DFT results

Ba2NH (space group R-3m, #166), substitutional S impurity at the N site (SN), at the chemical potential limit most favorable to the defect by r2SCAN with HSE06 band edges (remark: further charges may be stable) => formation energy (charge +1, Fermi level at VBM) -1.04 eV, formation energy (charge 0, Fermi level at VBM) 0.94 eV
Ag2AuSnTe4 (space group I-42m, #121), gold-197 Mössbauer spectra by r2SCAN+rVV10 => nuclear quadrupole splitting of Au 0.26 mm/s, electric field gradient Vzz at Au 2.44 ×10²¹ V/m², ηQ(Au) 0.00
Pr2Co2SiC (space group Immm) by r2SCAN (remark: The state that began with all its spins parallel has moments of quite other sizes, and lies 18 meV per spin above this order in r2SCAN, which is far less than in the model. So its spins don't follow the model, and none of these values can be relied on) => Weiss constant θ without 4f-electron moments -75 K
Bi2Se3/GeI2 van der Waals heterostructure by r2SCAN+rVV10 with HSE06 band edges => conduction-band edge of Bi2Se3 above that of GeI2 -1.872 eV
Hf2AuZn6 (space group P-3m1, #164), gold-197 Mössbauer spectra by r2SCAN => nuclear quadrupole splitting of Au 0.77 mm/s, electric field gradient Vzz at Au 7.28 ×10²¹ V/m², ηQ(Au) 0.00
La3GaN (space group Cmcm) by r2SCAN+rVV10 => magnetization M 0.0 μB per atom
Ag4Al5 (space group P-1) by r2SCAN => first (lowest) plasmon energy 13.15 eV
chalcopyrite MgSiN2 (space group I-42d, #122) by r2SCAN => polaron effective mass mp* (holes) 2.9 m_0
Sr5P2 (space group C2/c, #15) by r2SCAN+rVV10 => mean atomic volume 35 Å3/atom
CeIrSi (space group P213, #198), iridium-193 Mössbauer spectra by r2SCAN => nuclear quadrupole splitting of Ir 5.67 mm/s, electric field gradient Vzz at Ir 36.8 ×10²¹ V/m², ηQ(Ir) 0.00
Rb2Pd3Se4 (space group Fddd, #70), Se-site vacancy (VSe) by DD-RSH-CAM (remark: further charges may be stable) => (+/0) donor level above the valence band 0.34 eV, (+/0) donor level below the conduction band 1.72 eV
Sr3Au2P4 (space group C2/m, #12), gold-197 Mössbauer spectra by r2SCAN => nuclear quadrupole splitting of Au 3.93 mm/s, electric field gradient Vzz at Au 36.9 ×10²¹ V/m², ηQ(Au) 0.17